HSE06 gives a Cd_In center in InSc2Se (space group P63/mmc, No. 194) (1 out of 8) a DOS within ~0.4 eV of EF of 0.469 states/eV per atom.
rMS-RPBEl gives Al3ZrHf12 (space group P4/mmm, No. 123) a DOS within ~0.4 eV of EF of 0.988 states/eV per atom.
SOGGA predicts that TiCoGe (space group P31m) has a DOS within ~0.4 eV of EF of 0.780 states/eV per atom, a spin polarization near the Fermi level of 2.36 % and a largest local magnetic moment (spin contribution) of 0.131 Bohr magnetons.
r2SCAN+SOC gives W substituting for Nb (14-fold site) in Ti2Nb5Mo (space group I4/mmm) (1 in 20) a DOS within ~0.4 eV of EF of 1.355 states/eV per atom.
optB86b-vdW predicts that Ti6GeSi2 (space group P31m, No. 157) has a DOS within ~0.4 eV of EF of 0.750 states/eV per atom.
r2SCAN predicts that Fe4MoMg (space group F-43m, No. 216) (remark: doubtful) has a DOS within ~0.4 eV of EF of 0.652 states/eV per atom, a spin polarization near the Fermi level of 21.04 % and a largest local magnetic moment (spin contribution) of 2.497 Bohr magnetons.
OFR2 gives Sr2RuCoSi2 (space group P-4m2) a DOS within ~0.4 eV of EF of 0.576 states/eV per atom.
HSE06 gives YZr5N6 (space group C2/m) a DOS within ~0.4 eV of EF of 0.262 states/eV per atom.